Computed values

[DD-PBE0 on HSE06 geometries] monoclinic HfO2 [P21/c], Cr on Hf's site, charge -2, spin 2, about C1 symmetry, nucleus: O with 3 Hf at 2.05 to 2.17 Å, 2.76 Å from the atom with the most spin: ¹⁷O hyperfine coupling (Axx + Ayy + Azz)/3 = -4.01 MHz, uniaxial hyperfine constant b of the oxygen-17 nucleus (A∥ = a + 2b) = -0.93 MHz, CQ(¹⁷O) = 0.88 MHz, net spin within the atom's Voronoi cell = 0.025 electrons
[r2SCAN on HSE06 geometries] α-quartz silica [No. 154], As–N complex (As(Si)–N(O)), charge +1, spin 1/2, about C1 symmetry, nucleus: O with 2 Si at 1.60 to 1.63 Å, 2.76 Å from the atom with the most spin (remark: in a test radical the isotropic part was over 25% off the all-electron value): ¹⁷O hyperfine coupling (Axx + Ayy + Azz)/3 = -0.91 MHz, uniaxial hyperfine constant b of the oxygen-17 nucleus (A∥ = a + 2b) = -2.87 MHz
[PBEsol on HSE06 geometries] corundum (aluminum oxide), H interstitial, charge 0, spin 1/2, about S6 symmetry, nucleus: O with 4 Al at 1.86 to 1.98 Å and 1 H at 2.03 Å, 2.03 Å from the atom with the most spin, mean of 6 alike (remark: this charge is never the stable one): ¹⁷O hyperfine coupling (Axx + Ayy + Azz)/3 = -37.5 MHz, uniaxial hyperfine constant b of the oxygen-17 nucleus (A∥ = a + 2b) = -9.50 MHz, CQ(¹⁷O) = 2.06 MHz, net spin within the atom's Voronoi cell = 0.055 electrons